Formula	System	Theory	Remark	Result
a free-standing (110) film of 4 cation layers cut from tetragonal (P42/nmc) HfO2	indexed on a 3.6 × 3.6 × 5.2 Å cell, with 2 H2O taken up on each face per 26 Å² cell	r2SCAN+rVV10	not checked against measurements	avg. bond length of surface O (CN = 4) 2.22 Å; mean Bader charge of 4-coordinate oxygen at the surface -1.33 e; mean bond distance from surface OH to its 2 neighbouring cations 2.21 Å; average net charge from Bader analysis of surface OH attached to 2 metal centers -0.68 e
slab model of the orthorhombic Pca21 Hf0.5Zr0.5O2 (111) surface (free-standing, 5 cation layers)	polarization along c, alternating Hf and Zr planes, 2 O replaced by NH per 45 Å² cell on each surface	r2SCAN+rVV10	not checked against measurements	average M–O_4c bond length on the positive polar face 2.19 Å; average Bader charge of O_4c on the P+ surface -1.35 e
a free-standing (010) film of 4 cation layers cut from polar orthorhombic (Pca21) ZrO2	polar axis c, with 2 H2O taken up on each face per 27 Å² cell	r2SCAN+rVV10	not checked against measurements; it may have no barrier to the lower form; only metastable	avg. bond length of surface O (CN = 4) 2.18 Å; mean Bader charge of 4-coordinate oxygen at the surface -1.35 e; avg. M–OH bond length (surface OH, bound to 1 cation) 2.00 Å; mean Bader charge of surface μ_1-OH -0.66 e; mean bond distance from surface OH to its 2 neighbouring cations 2.17 Å; average net charge from Bader analysis of surface OH attached to 2 metal centers -0.69 e